Computed values

reaction Ru(C6H6)(tmm)* + O* → Ru(cyclo[CCHCHCHCHCH])(tmm)* + OH* on Ru(0001) precovered with 10.1 O per nm², 1.59 nm² cell, tmm: trimethylenemethane by r2SCAN+rVV10//rev-vdW-DF2 (remark: the same calculation in rev-vdW-DF2 missed its lab check on clean surfaces' barriers; only an estimate, as no saddle converged; the clean surface's cell may differ in width) => energy of the transition state less that on the clean surface, both relative to the gas 1.18 eV